## KAsF$_{4}$ in Pmn2$_{1}$
HSE06@PBE results
computed smallest direct gap: 6.720 eV

## Ag$_{6}$AsPS$_{8}$ in Pm, keeping the Ag$_{6}$AsPSe$_{8}$ lattice
HSE06 results
computed smallest direct gap: 1.643 eV

## Na$_{2}$LiSbTe$_{4}$ in I-4
PBEsol results
computed smallest direct gap: 0.270 eV

## triclinic niobium trisulfide, -0.8% (001) biaxial strain
r²SCAN+D3(BJ) results
computed smallest direct gap: 0.809 eV
experiment: unstrained NbS3 (type II, P21/m): band gap 0.38 eV (Peierls (CDW) gap 2Δ, below the Peierls transition, resistivity)

## Sn$_{4}$Cd$_{2}$S$_{3}$Te$_{3}$ in P3m1
HSE06 results
remark: doubtful
computed smallest direct gap: 0.741 eV

## 33R-silicon carbide, at 4 gigapascals
HSE06 results
computed smallest direct gap: 4.171 eV
experiment: SiC (cubic, F-43m) at ambient pressure: smallest direct gap 6.0 eV (300 K)

## InAlPAs in Pmm2, uniaxial strain ε = -1.5% along [001]
WC+SOC results
computed smallest direct gap: 1.017 eV

## GeSb$_{4}$S$_{7}$ in P-3m1
HSE06 results
computed smallest direct gap: 0.782 eV

## MgGeTeO$_{6}$ in P312, keeping the CdGeTeO$_{6}$ lattice
HSE06 results
computed smallest direct gap: 4.459 eV

## AlGaN$_{2}$ in P3m1, uniaxial strain ε = +1.2% along [0001]
GW (G₀W₀@PBE) results
computed smallest direct gap: 4.177 eV

## Ge$_{4}$SeTe$_{3}$ in Pm, uniaxial strain ε = +1.6% along [100]
evGW0@r²SCAN results
computed smallest direct gap: 0.422 eV

## MgSnO$_{2}$ in Pmn2$_{1}$, keeping the CdSnO$_{2}$ lattice
HSE06@PBE results
computed smallest direct gap: 3.284 eV

## ScNaV$_{2}$O$_{7}$ in C2, keeping the ScAgV$_{2}$O$_{7}$ lattice
mBJ results
computed smallest direct gap: 4.011 eV

## Ba$_{2}$LaAcO$_{4}$I$_{2}$ in Amm2
r2SCAN results
computed smallest direct gap: 3.994 eV

## PbFBr, freestanding sheet, keeping the PbFI lattice
GW (G₀W₀@r²SCAN) results
computed smallest direct gap: 5.519 eV

## CsYCdCl6 in P312
evGW0@r²SCAN results
computed smallest direct gap: 7.486 eV